Computed values

Calculations on AgTaCl6 (space group R-3) (+0.75% biaxial strain in the (0001) plane) with r²SCAN yield an energy relative to the unstrained cell of 0.261 meV/atom and a mean in-plane stress, positive in tension of 0.210 GPa.
With SG4, we obtain for AlAsGa6Sb6 (space group Imm2) (+1% [100] uniaxial strain, lateral dimensions fixed) an energy relative to the unstrained cell of 0.772 meV/atom and a uniaxial stress, positive in tension of 1.012 GPa.